{"compound": "Al6 As1 Sb5", "space_group": "Pm, #6", "system": "-3% uniaxial strain along [100]", "method": "DFT (LDA)", "electron band mass [m₀]": 0.16}
{"compound": "O6 Pb2 Sn1 Ti1", "space_group": "P2_1/c, #14", "method": "DFT-PBEsol", "remark": "doubtful", "electron band mass [m₀]": 0.70}
{"compound": "PbTi2SnO6", "space_group": "P4/mmm", "method": "DFT-PBE", "remark": "doubtful", "electron band mass [m₀]": 0.68}
{"compound": "ZnSiCS", "space_group": "P3m1", "method": "DFT-PBEsol", "electron band mass [m₀]": 0.36}
{"compound": "spinel Si3N4", "experimental value": "Si3N4 (amorphous): electron mass 0.5 m_e (film, approximate value)", "method": "DFT-PBE", "electron band mass [m₀]": 0.38}
{"compound": "Al3 As1 P1 Sb1", "space_group": "Cm, #8", "method": "MS2", "electron band mass [m₀]": 0.33}
{"compound": "Al1 Ga1 O3", "space_group": "Cm, #8", "system": "-1% biaxial strain in the (010) plane", "method": "DFT (LDA)", "electron band mass [m₀]": 0.31}
{"compound": "Mg2 N2 Sr1", "space_group": "P4mm, #99", "method": "TPSS", "electron band mass [m₀]": 0.24}